Simulation summary

Within r²SCAN+rVV10 with HSE06 band edges, the CoGe(001) (C2/m)/C(110) (Fd-3m) interface, fit 3 (remark: this method failed a lab check: a barrier's change between two metals on one substrate) is found to have an electron barrier of 4.34 eV and a hole barrier of 0.969 eV. the InTe(110) (Fm-3m)/BaAgP(10-12) (P63/mmc) interface, fit 4 was studied in r²SCAN+rVV10 with HSE06 band edges (remark: this method failed a lab check: a barrier's change between two metals on one substrate), where its electron barrier equals 0.698 eV and its hole barrier equals 0.0366 eV. the NbP(001) (I41md)/Ca4As2O(001) (I4/mmm) interface was studied in r²SCAN+rVV10 with HSE06 band edges (remark: this method failed a lab check: a barrier's change between two metals on one substrate), where its electron barrier equals -0.160 eV and its hole barrier equals 2.02 eV. Within r²SCAN+rVV10 with HSE06 band edges, the LaZn(111) (Pm-3m)/CaF2(111) (Fm-3m) interface, fit 3 (remark: this method failed a lab check: a barrier's change between two metals on one substrate) is found to have an electron barrier of 2.24 eV and a hole barrier of 7.25 eV. the Cu6Sn5(001) (C2/c)/Cu(100) (Fm-3m) interface was studied in r²SCAN+rVV10, where its work of separation equals 2.52 J/m², its shortest distance across equals 2.43 Å and its contact potential equals -0.251 eV. Within r²SCAN+rVV10, Pnma YF3(101) on P-3m1 MgBr2(0001) is found to have a work of separation of 0.216 J/m², a shortest distance across of 3.05 Å and an interface dipole of 0.287 eV. Within r²SCAN+rVV10 with HSE06 band edges, the GaAs(110) (F-43m)/GeO2(110) (P42/mnm) heterojunction is found to have a valence offset (film less substrate) of 2.60 eV and a conduction offset (film less substrate) of 0.156 eV. the Y2Ti2O7(110) (Fd-3m)/Cu2GeS3(010) (Cc) heterojunction was studied in r²SCAN+rVV10 with HSE06 band edges, where its valence offset (film less substrate) equals -2.07 eV and its conduction offset (film less substrate) equals 1.20 eV. Within r²SCAN+rVV10 with HSE06 band edges, the ZnS(110) (F-43m)/La2Zr2O7(110) (Fd-3m) heterojunction is found to have a valence offset (film less substrate) of 1.49 eV and a conduction offset (film less substrate) of -0.649 eV. Within r²SCAN+rVV10 with HSE06 band edges, P63/mmc Mg(0001) on P43212 ZnP2(001) (remark: this method failed a lab check: a barrier's change between two metals on one substrate) is found to have an electron barrier of 0.730 eV and a hole barrier of 1.40 eV. the AuSn(10-10) (P63/mmc)/YCuS2(100) (Pnma) interface was studied in r²SCAN+rVV10 (remark: this method failed a lab check: work of separation), where its work of separation equals 0.564 J/m². Within r²SCAN, CrIrO4 (Cmmm) is found to have a volume of 10.1 Å³/atom.